Calculated properties

With r2SCAN ΔSCF on r2SCAN+rVV10 geometries, we obtain for a surface Ir atom (bonded to 9 Ir, and to Cl and Si of the adsorbate; 0.1 Å above the adsorbate-free surface's top heavy atom) beside intact adsorbed SiCl2 on uncovered (111) face of iridium (surface coverage 0.98 nm⁻²) (remark: its lab check passed, but had no case like this; at best metastable, as a reacted form is lower) an Ir 4f7/2 binding energy (referenced to the Fermi level, calibrated to one measured line) of 60.51 eV, an Ir 4f7/2 BE shift from the substrate signal of -0.30 eV, an initial-state term of ΔEB(Ir 4f7/2) relative to the substrate line of -0.30 eV and an Ir 4f7/2 core-level shift from the substrate line (final-state part only) of 0.00 eV.